First-principles data

The initial uptake of Mo(CO)6 after the inhibitor acetylacetone (enol) (100 Pa; a full layer wherever it stays) on pristine Mo(110) compared with an amorphous Si$_3$N$_4$ surface carrying 4.3 NH$_2$ and 4.3 NH groups per nm² (at 10 Pa precursor) was studied in transition-state theory on rev-vdW-DF2//r²SCAN+rVV10 (no better than guessing on published processes) (remark: this method missed its lab check on sticking probabilities; first steps on ideal surfaces, not a film's selectivity; one patch of a glass that a learned potential made; the limits are for a further step that takes 1 s or no time; the slab has a lower form; this approach missed its lab check on selectivity; uptake on Mo(110) is rough), where its minimum log10 ratio of the uptake rate on Mo(110) to that on Si$_3$N$_4$ at 150 °C equals -13.9, its minimum log10 ratio of the uptake rate on Mo(110) to that on Si$_3$N$_4$ at 250 °C equals -13.8, its minimum log10 ratio of the uptake rate on Mo(110) to that on Si$_3$N$_4$ at 350 °C equals -12.1, its maximum log10 ratio of uptake rates, Mo(110) over Si$_3$N$_4$, at 150 °C (upper bound) equals -6.1, its maximum log10 ratio of uptake rates, Mo(110) over Si$_3$N$_4$, at 250 °C (upper bound) equals -5.5 and its maximum log10 ratio of uptake rates, Mo(110) over Si$_3$N$_4$, at 350 °C (upper bound) equals -5.2.